DFT results

GGA-PBEsol predicts that trigonal BeZnTe$_2$ [P3m1, trigonal] has an elastic Debye temperature of 265.4 K.